Calculated properties

formula & symmetry & system & functional & A_iso(¹³C) [MHz] & axial component b of the carbon-13 hyperfine tensor (A∥ = a + 2b) [MHz] & net spin within the atom's Voronoi cell [electrons] & local s-channel spin population (PAW-sphere projection) [electrons] & PAW-sphere p spin population of the atom [electrons] \\
\hline
4H-SiC & P63mc & F on C's site next to a vacancy of Si, 4H polytype, charge 0, spin 1/2, on the hexagonal site of C and the quasi-cubic site of Si, about C1 symmetry, nucleus: C with 4 Si at 1.87 to 1.90 Å, 2.93 Å from the atom with the most spin & HSE & 15.4 & 3.12 & 0.028 & 0.003 & 0.016 \\